DFT results

Formula  System  Functional  Product-state bond length of the newly formed Al–N bond [Å]
AlN(10$\bar{1}$0) surface with every top-layer Al capped by one NH$_{2}$ and every top-layer N capped by one H  reaction N-AlCl2* + N2H4 → N-AlCl(NHNH2)* + HCl (co-reactant's ligand exchange; following N-H* + AlCl3 → N-AlCl2* + HCl; the grafted Al is bonded to one N and two NH2 of the surface), 0.93 nm² cell  r²SCAN+rVV10  1.84